Computed values

compound	symmetry	case	method	remark	A_iso(¹⁷⁷Hf) [MHz]	axial part (A∥ − A_iso)/2 of the ¹⁷⁷Hf hyperfine tensor [MHz]
monoclinic hafnia	No. 14	missing O atom paired with a Nb-on-Hf substitution, charge +2, spin 1/2, on the O site with 3 Hf at a mean 2.08 Å, about C1 symmetry, nucleus: Hf with 7 O at 2.04 to 2.27 Å, 3.42 Å from the atom with the most spin	PBEsol on HSE06 geometries	hardly checked against measurements for such a metal; the isotropic part lacks core polarization	11.8	0.45